Mg2Pd3Cu (P-3m1), (10-10) surface, ending in half a plane of PdCu over MgPd by r²SCAN → surface energy per unit area 1.51 J m-2
Na2PdO3 (No. 12), (001) slab, outermost layer half a plane of Na, subsurface 3 O, from the bulk band edges by r²SCAN (remark: The ionisation energy lies outside the usual range, so it may be wrong) → CBM depth below vacuum 0.27 eV
ε-Ag2V4O11, vanadium self-interstitial by HSE → transition level (5+/4+) above E_v 0.88 eV, transition level (5+/4+) below E_c 1.01 eV
BaTa2O6 (No. 162), F on the O site by r2SCAN with HSE06 band edges → N_unpaired (q = +1) 0.00, N_unpaired (q = 0) 1, N_unpaired (q = -1) 0.00
zircon-type YAsO4, antisite Y on the As sublattice by r2SCAN with HSE06 band edges → double acceptor level (-/2-) above E_v 2.78 eV, double acceptor level (-/2-) below E_c 3.33 eV
Y(CN2)F (No. 11), Mg on the Y site, in equilibrium with the phases into which the crystal would decompose by r2SCAN with HSE06 band edges (remark: further charges may be stable) → formation energy (charge 0, Fermi level at VBM) 3.43 eV, formation energy (charge -1, Fermi level at VBM) 4.30 eV
Sr2Zn2O2SeS (No. 156), vacancy on the S sublattice by r2SCAN with HSE06 band edges → photoluminescence linewidth at 300 K for recombination of a valence-band hole with the defect in charge state +1 0.54 eV
full-Heusler Co2HfGa, (111) slab, outermost layer Hf, subsurface Co by r²SCAN → work function 2.98 eV
half-Heusler YPdSb, vacancy on the Y sublattice by HSE → acceptor level (0/-) above E_v 0.01 eV, acceptor level (0/-) below E_c 0.42 eV, double acceptor level (-/2-) above E_v 0.06 eV, double acceptor level (-/2-) below E_c 0.38 eV, triple acceptor level (2-/3-) above E_v 0.13 eV, triple acceptor level (2-/3-) below E_c 0.30 eV
SrMgCo2F8 (P2/m), (10-1) surface, ending in F over F and 2 F by r2SCAN+U → on-site magnetic moment μ of the outermost Co atoms 2.62 μ_B
FeSnF4 (No. 2), (001) slab, outermost layer Sn, subsurface 2 F by r2SCAN+U → on-site magnetic moment μ of the outermost Fe atoms 3.44 μ_B
ferroelectric LiTaO3 (R3c), interstitial F by DD-RSH-CAM → triple donor level (3+/2+) above E_v 2.26 eV, triple donor level (3+/2+) below E_c 4.43 eV, double donor level (2+/+) above E_v 2.31 eV, double donor level (2+/+) below E_c 4.37 eV, transition level (+/-) above E_v 3.29 eV, transition level (+/-) below E_c 3.39 eV
MnSnF4 (No. 2), (1-11) slab, outermost layer F, subsurface F and F, from the bulk band edges by r2SCAN+U → CBM depth below vacuum 3.10 eV
BiB2O4F (No. 145), vacancy on the B sublattice, site 3a at 0.02 0.4 0.45 by HSE → double donor level (2+/+) above E_v 1.24 eV, double donor level (2+/+) below E_c 4.71 eV, transition level (+/-) above E_v 1.93 eV, transition level (+/-) below E_c 4.02 eV, transition level (-/3-) above E_v 2.20 eV, transition level (-/3-) below E_c 3.76 eV
Mg4ZnSe5 (No. 160), (11-20) slab, outermost layer Mg4ZnSe5, subsurface Mg4ZnSe5 by r2SCAN+rVV10 → out-of-plane displacement of outer zinc atoms (positive away from the slab centre) -0.67 Å
HfO2 (Pca21), Sn on Hf's site by r2SCAN with HSE06 band edges (remark: further charges may be stable) → photoluminescence linewidth at 300 K for recombination of a valence-band hole with the defect in charge state -2 0.68 eV
MgHgSe2 (No. 115), vacancy on the Se sublattice by HSE → transition level (2+/0) above E_v 1.11 eV, transition level (2+/0) below E_c 0.41 eV
NaUP3O11 (No. 14), (010) slab, outermost layer Na (out of NaO), subsurface O (out of NaO), 2 O, O, O, P, PO, O, U, PO, 2 O, O, O, 2 O, PO, U, O, PO, P, O, O, 2 O, NaO, NaO and 2 O, from the bulk band edges by HSE → valence band maximum below the vacuum level 7.93 eV
InSiTe (No. 166), neutral vacancy on the Si sublattice, Si-rich by r2SCAN+rVV10 → unrelaxed E_form 3.54 eV
Y4Ti3GeO14 (R-3m), Y vacancy, site 3a at 0 0 0, in the growth that favours it most by r2SCAN with HSE06 band edges → formation energy (charge +3, Fermi level at VBM) 2.72 eV, formation energy (charge +2, Fermi level at VBM) 3.53 eV, formation energy (charge +1, Fermi level at VBM) 4.01 eV, formation energy (charge 0, Fermi level at VBM) 4.81 eV, formation energy (charge -3, Fermi level at VBM) 7.33 eV
C9H7NO4Zn (C2/c) by r2SCAN+rVV10 with HSE06 band edges (remark: only lower bounds) → n-type pinning energy below the conduction band minimum 0.37 eV
LaMg2ZnP3 (P63/mmc), (10-12) surface, ending in half a plane of P over Mg, from the bulk band edges by HSE → valence band maximum below the vacuum level 4.98 eV
Mg2OS (Pmmn), (101) surface, ending in S over MgO by r²SCAN → surface energy per unit area 1.02 J m-2
cubic Y2O3 (No. 206), Ge on the Y site complexed with Si on the Y site by HSE → μ_spin(q = +3) 1 μ_B, μ_spin(q = +2) 0 μ_B, μ_spin(q = 0) 0 μ_B, μ_spin(q = -2) 0 μ_B